DFT results

Compound & Space group & System & Method & Remark & Result \\
\hline
Tl2SrPbBr6 & R3, rhombohedral & - & DFT (PBEsol) & - & static dielectric constant 11.4 \\
wurtzite CdTe & P63mc & +3% biaxial strain in the (11-20) plane, other dimensions held & DFT (PBEsol) & - & energy relative to the unstrained structure 16.72 meV atom⁻¹; ⟨σ∥⟩ (tension positive) 2.450 GPa \\
InGa3As4 & I-42m & - & hybrid DFT (HSE06) & - & atomic volume 24.2 Å^3/atom \\
KMgCuS2 & P2/c & at 4.5 GPa & HISS & without LO-TO splitting & maximum zone-center phonon frequency (no LO-TO splitting) 440 cm⁻¹ \\
BaSrC2O6 & P21/m & - & AM05 & doubtful: it includes the strain energy of another functional's geometry & formation energy -2.30 eV atom⁻¹ \\
Ag4TeS7 & P1, triclinic & +3.6% (001) biaxial strain & DFT (PBEsol) & without LO-TO splitting & maximum zone-center phonon frequency (no LO-TO splitting) 410 cm⁻¹ \\
Mo2TiSi3 & Amm2, orthorhombic & - & DFT (PBEsol) & - & atomic volume 14.0 Å^3/atom \\
antiperovskite Sc3InN & Pm-3m, cubic & under uniaxial strain of -3.6% in the [110] direction, other dimensions fixed & HISS & - & lowest optical phonon frequency at Γ (imaginary shown as negative) 161.7 cm⁻¹ \\